Calculated properties

With r2SCAN-D4/SMD//B3LYP-D4, we obtain for aqueous-phase scission of the gallium–nitrogen bond in Ga(OH)2(H2O)-NHGa(OH)2(H2O) (a molecular model for GaN) by the HF2⁻ ion (extra explicit waters: 3, etchant: 1 M, path: new group binds to the metal first) (remark: this method missed its lab check; the change with temperature is unreliable; the metal has fewer neighbors than in many solids, so may react far more easily than its film; the metal may hold too few waters; ωB97M-V's barriers on metals are below measured ones; forms with a further bridge, which can be much lower, were left out) a log10(k_Eyring/s⁻¹) per bond at 80 °C with 1 mol/L etchant of 4.5.

Calculations on a Si dangling bond (backed by three Si, a centre of the Pb family) with B in place of the Si (charge 0; 1.2 Å into the Si from the interface; nearest its centre are B at 0.0 Å, Si at 2.0 Å and Si at 2.0 Å) in a stack of model 3 of the SiO2/Si(001) interface with PBEsol on HSE06 geometries (remark: atoms' shifts narrowly missed their lab check; one small model of the interface) yield a defect-induced Si 2p BE shift without final-state effects (one atom 2.0 Å from the defect center, lower signed value of the 2 site types there) of -0.08 eV, a defect-induced ΔE_B(Si 2p) (initial state, averaged over 2 atoms 2.0 Å from the defect center, higher of 2 distinct values there) of 0.00 eV, a defect-induced initial-state O 1s core-level shift for one atom 3.0 Å from the defect center of -0.06 eV, a defect-induced initial-state O 1s core-level shift for one atom 3.3 Å from the defect center of -0.02 eV, an initial-state contribution to the defect-induced Si 2p binding-energy shift ΔE_B, averaged over 3 atoms at a distance of 3.4 Å from the defect center of 0.03 eV and an initial-state contribution to the defect-induced Si 2p binding-energy shift ΔE_B, averaged over 2 atoms at a distance of 3.7 Å from the defect center of 0.00 eV.

Calculations on N solute atom at the [1-10]-axis Σ11 symmetric tilt CSL boundary on the (113) plane of fcc Ag (1 solute atom per 0.70 nm²) with RPBE (remark: only its sign in r2SCAN was checked against measurements) yield a Rice-Wang change in work of separation per solute atom, solute at its most stable site on either fracture surface (negative if embrittling) of -0.19 eV.

With r2SCAN+rVV10, we obtain for CF2 adsorbate on As–S-paired GaAs(100)-(2×2) (0.78 intact molecules per nm²) (remark: at best metastable, as a reacted form is lower in r2SCAN+rVV10; a bond of the surface opens) a shortest interfacial C-Ga bond, adsorbate C to substrate Ga of 2.04 Å, a shortest interfacial C-As bond, adsorbate C to substrate As of 2.03 Å and a largest adsorption-induced change in C-F bond length of 0.092 Å.

Calculations on an O atom (bonded to 1 Zn at 1.98 Å and 2 In at 2.01 to 2.03 Å; 3.0 Å from the defect's centre; 1.0 Å into the amorphous InGaZnO4 from the interface) at an O vacancy (charge 0; 2.2 Å into the amorphous InGaZnO4 from the interface) in a stack of a-SiO2 on a-InGaZnO4 with r2SCAN ΔSCF on HSE06 geometries (remark: atoms' shifts narrowly missed their lab check; one small model of the interface) yield an E_B − ⟨E_B⟩ for O 1s (average taken inside the amorphous InGaZnO4 without the defect) of -0.08 eV.

Calculations on S on O's site in alpha-quartz SiO2 [P3221] with DD-RSH-CAM yield a shortest S–O bond length, q = +4 of 1.69 Å, an off-centre displacement of the S atom at charge +4 of 1.80 Å, a shortest S–O bond length, q = +3 of 1.65 Å and an off-centre displacement of the S atom at charge +3 of 1.22 Å.

With HSE06 on r2SCAN geometries, we obtain for an O atom (bonded to 2 In and 2 Zn; 3.47 Å from the defect) at an O vacancy holding one H (charge +1; as H on metal; the missing O was bonded to 2 In and 1 Ga; nearest metals Ga at 1.8 Å, In at 2.5 Å, In at 2.5 Å, Zn at 3.2 Å and In at 3.6 Å) in amorphous multicomponent oxide with In, Ga and Zn cations in a mole ratio of 5:1:6 (remark: such values missed their lab check; a learned potential made the glass) a ¹⁷O QCC (C_Q) of 4.48 MHz.

Calculations on SiHCl3 on Co/Si-terminated CoSi(100) with 3.2 Me-amd nm⁻² preadsorbed (1.56 nm² cell, Me-amd: N,N'-dimethylacetamidinate) with RPBE//rev-vdW-DF2 (remark: the same calculation in rev-vdW-DF2 missed its lab check on clean surfaces; the layer has a lower arrangement that the search missed) yield a surface binding energy of the adsorbate, E_b (negative if bound) of 0.05 eV.

With harmonic transition-state theory on optB88-vdW//rev-vdW-DF2, we obtain for the surface reaction SiClI3_ads → SiI3_ads + Cl_ads on CoSi2(110), Co/Si termination (remark: the same calculation in rev-vdW-DF2 missed its lab check on barriers; a lower path, on which other bonds change too, may exist) a 200 °C forward rate constant, log10(k/s⁻¹) of 8.1, a 300 °C forward rate constant, log10(k/s⁻¹) of 9.0, a 400 °C forward rate constant, log10(k/s⁻¹) of 9.6, a log10 of the reverse rate constant in s⁻¹ at 300 °C, per site at unit coverages of -0.2 and a log10 of the reactive sticking coefficient at 300 °C of 0.0.

Calculations on gaseous AsH2(OEt) (name: ethoxyarsine) with binary-encounter-Bethe (BEB) theory on G0W0 levels//ωB97X-D3(BJ) (remark: not checked against measurements) yield an electron-impact TICS at 12 eV of 0.439 Å², an electron-impact TICS at 15 eV of 1.75 Å², an electron-impact TICS at 20 eV of 4.49 Å², an electron-impact TICS at 30 eV of 8.50 Å², an electron-impact TICS at 50 eV of 11.6 Å² and an electron-impact TICS at 70 eV of 12.3 Å².

With r2SCAN-D4/SMD//B3LYP-D4, we obtain for the breaking of the Si-O bond in a cluster model of SiGe, Si(GeH3)3-OH, on reaction with HF in the aqueous phase (3 additional explicit H₂O, etchant at 1 mol L⁻¹, associative reaction path) (remark: this method missed its lab check; in ωB97M-V/SMD it lies below a neighboring minimum, so is no barrier from that side) a first transition-state Gibbs energy referenced to infinitely separated reactants (silicon–fluorine bond formation and 2 hydrogen transfers, 25 °C) of 48.7 kJ mol⁻¹.

With r2SCAN+rVV10, we obtain for the band of the symmetric C-H stretch of CH3 bonded to Al (one mode per cell) at the reacting site after the step AlMe2(OiPr) → AlMe(OiPr)* + Me* on pristine Ru(0001) (1.0 nm² per periodic cell) (remark: not checked against measurements; the product may have lower forms) an infrared intensity I_⊥ (per cell, field perpendicular to the surface plane) of 5.5 km/mol.

With DD-PBE0 on HSE06 geometries, we obtain for the aluminum-aluminum pair (Al_Si–Al_Si) in 4H-silicon carbide [P63mc, hexagonal] (4H polytype, charge 0, spin 1, on the quasi-cubic site of Si and the quasi-cubic site of Si, about Cs symmetry, nucleus: Si with 4 C at 1.84 to 1.89 Å, 1.84 Å from the atom with the most spin) (remark: the ground state is unsure; probably depends on the cell's size; the isotropic part lacks core polarization) a Si-29 contact hyperfine constant of 12.5 MHz and an anisotropic HF interaction constant b for ²⁹Si (defined by A∥ = a + 2b) of -0.69 MHz.

Calculations on a Zn atom (neighbours O at 1.99, 2.03, 2.03 and 2.05 Å; H at 2.02 Å; nearest metal Zn at 2.87 Å; 2.02 Å from the defect) at an O vacancy holding one H (charge 0; as H on metal; the missing O was bonded to 1 In, 1 Ga and 2 Zn; nearest metals In at 1.6 Å, Zn at 2.3 Å, Zn at 2.4 Å, Ga at 2.4 Å and Ga at 3.5 Å) in amorphous In-Ga-Zn oxide (In:Ga:Zn = 1:1:2) with LAK on r2SCAN geometries (remark: not checked against measurements; a learned potential made the glass; the isotropic part lacks core polarization; this form is never the stable one in HSE06) yield an isotropic ⁶⁷Zn hyperfine coupling constant of 14.6 MHz, a principal ⁶⁷Zn hyperfine coupling constant of smallest magnitude of 12.7 MHz, a principal ⁶⁷Zn hyperfine coupling constant of intermediate magnitude of 13.9 MHz and a largest-magnitude principal value of the ⁶⁷Zn hyperfine tensor of 17.2 MHz.

With ωB97M-V/SMD//B3LYP-D4, we obtain for SiGe etching by aqueous OH⁻ plus N(CH3)4⁺ (cluster Si(GeH3)2(OH)-GeH3, Si-Ge bond broken) (3 more waters included explicitly, 1 mol dm⁻³ etchant with its components already associated, proceeds associatively) (remark: this method missed its lab check) a ΔG_RC relative to isolated reactants (T = 25 °C) of -22.1 kJ mol⁻¹, an activation free energy from the separated reactants to the first transition state (Si–O bond formation) at 25 °C of 33.9 kJ mol⁻¹, a ΔG of the first intermediate (adduct) vs. separated reactants at 25 °C of -0.2 kJ mol⁻¹, a relative Gibbs energy ΔG of INT2 (bond cleaved, incoming group bound to the central atom, 25 °C, separated reactants as zero) of -31.4 kJ mol⁻¹, a Gibbs free energy change at 25 °C from the isolated reactants to the third transition state (transfer of hydrogen) of -14.5 kJ mol⁻¹ and a ΔG of the product complex vs. separated reactants (25 °C) of -91.8 kJ mol⁻¹.

Calculations on an O atom (bonded to 2 Ga and 1 Zn; 4.00 Å from the defect) at interstitial H (charge -1; as H on metal; nearest metals Zn at 1.6 Å, Zn at 1.7 Å, Ga at 3.0 Å, Ga at 3.1 Å and Zn at 3.6 Å) in amorphous multicomponent oxide with In, Ga and Zn cations in a mole ratio of 1:1:4 with r²SCAN (remark: not checked against measurements; a learned potential made the glass; usually not the lowest form at this charge; without the cell's charged background, about 0.2 eV higher per unit of positive charge; with the core hole its sign may differ) yield an initial-state O 1s core-level binding energy shift relative to the O average in the defect-free film of 0.36 eV and a defect-induced initial-state shift in the O 1s binding energy of the same atom of -0.05 eV.

Calculations on Au at the Σ13 (431)[-111] symmetric tilt grain boundary in bcc Mo (one solute atom per 1.01 nm²) with r²SCAN (remark: only its sign was checked against measurements) yield a Rice-Wang change in work of separation per solute atom, solute at its most stable site on either fracture surface (negative if embrittling) of -1.37 eV and a ΔW_sep per unit area with the solute on its preferred fracture surface, at the most stable site of -0.22 J m-2.

With DD-PBE0 on HSE06 geometries, we obtain for the cobalt-tin pair (Co_i–Sn_Si) in silicon (charge +1, spin 1, about C2v symmetry, nucleus: Co with 9 Si at 2.40 to 2.77 Å and 1 Sn at 2.85 Å, part of the defect and with the most spin) (remark: not checked against measurements) a ⁵⁹Co NQCC of -13.5 MHz.

Calculations on the gas-phase dissociation Sb(SiMe3)Cl2 → Sb(SiMe3)Cl + Cl with PBE0-D3(BJ)//ωB97X-D3(BJ) (remark: not checked against measurements) yield a D_0 of 3.36 eV.

Calculations on self-trapped holes (a peroxide at charge +2) in amorphous Ga-Zn oxide (Ga:Zn = 1:1) (on atoms within a few Å of an O site at the top of the valence band, originally bonded to Ga at 1.99 Å, Zn at 2.00 Å, Zn at 2.04 Å, Ga at 2.05 Å) with HSE06 (remark: a learned potential made the glass; not checked against measurements, and a related check on crystals missed; one site in one model) yield a (+2/0) thermodynamic transition level below the conduction band edge of 2.00 eV and a (+2/0) thermodynamic transition level above the valence band edge of 0.83 eV.

Calculations on V_As close to the interface of Al2O3 and As-terminated In0.5Ga0.5As(001) (6.8 Å into the In0.5Ga0.5As from interface 1, the upper As-terminated (001) face of In0.5Ga0.5As against Al2O3, at a site bonded to 2 Ga + 2 In, Fermi level at the VBM of In0.5Ga0.5As, against grey As) with r²SCAN (remark: one site in one model; the defect moves or rebonds away from this site; not converged with the cell's size; not checked against measurements) yield a ΔE_f, charge state -3 of 4.54 eV.

With DD-PBE0 on HSE06 geometries, we obtain for a manganese substitutional on hafnium (Mn_Hf) in zircon-type hafnium silicate (charge +1, spin 2, about Cs symmetry, nucleus: O with 1 Si at 1.57 Å and 1 Hf at 2.07 Å, 2.74 Å from the atom with the most spin) (remark: the ground state is unsure) a ¹⁷O isotropic hyperfine coupling constant of -5.65 MHz, an axial component of the ¹⁷O hyperfine tensor, (A∥ − A_iso)/2 of -5.19 MHz, an eQV_zz/h at the ¹⁷O nucleus of 3.27 MHz and a net spin within the atom's Voronoi cell of 0.117 electrons.

With r²SCAN, we obtain for interstitial H in amorphous In-Sn-Zn oxide (In:Sn:Zn = 1:1:1) (mean over O sites bonded to 1 In + 2 Sn + 1 Zn) (remark: a learned potential made the glass; not checked against measurements) a relative site energy versus the average O site (q = +1) of 0.30 eV.

With RPBE//r2SCAN+rVV10, we obtain for the removal of one surface atom as TiI(g) on rearranged form of bare C54-TiSi2(001), after adsorbing 11.5 I per nm² (1.57 nm² cell) (remark: not checked against measurements; a rebuilt layer, which a real surface needn't reach; an upper bound) an E_rem, lowest value among the sites found, any ligands sourced from the surface of 4.70 eV.

With r2SCAN+rVV10, we obtain for SiMe4 adsorbed on fluorinated bixbyite Y2O3(111), with 3.1 bridging F per nm² (0.52 intact molecules per nm²) (remark: not checked against measurements) an adsorption energy, negative when adsorption is favourable of -0.69 eV.

Calculations on atomic H on the N-terminated ε-TaN(10-11) surface (1.2 H atoms/nm², most stable site) with BEEF-vdW on rescaled rev-vdW-DF2 geometries (remark: the same calculation in rev-vdW-DF2 missed its lab check on pure metals) yield an adsorption energy of H relative to ½ H2(g) (negative = exothermic) of -0.83 eV.

With r²SCAN, we obtain for a Zn atom (bonded to 4 O; 3.74 Å from the defect) at an O vacancy holding two H (charge +2; as one H on metal and a hydroxyl; the missing O was bonded to 1 Ga and 3 Zn; nearest metals Ga at 1.7 Å, Zn at 2.1 Å, Zn at 2.3 Å, Zn at 2.9 Å and Ga at 3.4 Å) in amorphous gallium zinc oxide with an atomic Ga:Zn ratio of 1:2 (remark: not checked against measurements; a learned potential made the glass; without the cell's charged background, about 0.2 eV higher per unit of positive charge; with the core hole its sign may differ) an initial-state Zn 1s core-level binding energy shift relative to the Zn average in the defect-free film of 0.02 eV and a defect-induced initial-state shift in the Zn 1s binding energy of the same atom of -0.02 eV.

Calculations on PtCl2(CO)2 adsorbate on the Si-terminated (011) surface of PtSi (axis setting b < a < c) precovered with 17.7 Pt atoms per nm² (slab cell with a surface area of 1.58 nm²) with rev-vdW-DF2 (remark: the surface itself rearranges; an adsorbed state may be short-lived) yield a sum of net atomic Bader charges over the adsorbate of -0.46 e, a work function change upon adsorption, ΔΦ of 0.34 eV and a highest harmonic wavenumber of the adsorbate of 1878 1/cm.

Calculations on one additional Mg atom in an amorphous borosilicate network with four B atoms per 15 Si atoms (charge state q = +1, lowest-energy site per supercell, averaged over supercells) with r²SCAN (remark: this method missed its lab check; the glass is a bond-switching model) yield a first-neighbour distance of the Mg atom of 2.17 Å.

With HSE06 ΔSCF on r2SCAN geometries, we obtain for an O atom (neighbours Ga at 1.91 Å (which has 5 O), In at 2.04 Å (5 O), In at 2.07 Å (5 O); 3.92 Å from the defect) at an O vacancy (charge +2; the missing O was bonded to 3 In and 1 Ga; nearest metals Ga at 1.8 Å, In at 2.1 Å, In at 2.1 Å, In at 2.6 Å and Ga at 3.8 Å) in amorphous indium gallium oxide with an atomic In:Ga ratio of 2:1 (remark: not checked against measurements; a learned potential made the glass; includes a lasting rearrangement of the glass; without the cell's charged background, about 0.2 eV higher per unit of positive charge) an O 1s core-level binding energy shift relative to the O average in the defect-free film of -0.08 eV.

With RPBE//rev-vdW-DF2, we obtain for the surface reaction CH3CCHC(CH3)O_ads → CH3C(O)CHCCH2_ads + H_ads on RuAl(110), Al/Ru termination (remark: not checked against measurements) a reaction energy relative to isolated adsorbed species, without coadsorbate interactions of -0.27 eV.

Calculations on an O atom (bonded to 3 In and 1 Zn; 3.88 Å from the defect) at interstitial H (charge -1; as a hydroxyl; nearest metals In at 2.6 Å, In at 2.7 Å, In at 2.7 Å, In at 3.0 Å and In at 3.1 Å) in amorphous multicomponent oxide with In, Ga and Zn cations in a mole ratio of 4:1:1 with r²SCAN (remark: such values missed their lab check; a learned potential made the glass; it may ionize in a larger cell; metals trap two of the electrons, and in HSE06 such forms are almost never as stable as charge +1) yield a ¹⁷O QCC (C_Q) of -2.30 MHz and an asymmetry parameter of the nuclear quadrupole interaction of 0.58.